When Tm3Al4 [Immm] is calculated with r²SCAN, the shear modulus is 57 GPa and the Young's modulus is 136 GPa.